DFT results

| crystal | symmetry | method | largest spin moment on one atom [μB] |
|---|---|---|---|
| BaCeI4 | C2/c | DFT-HSE06 | 1.131 |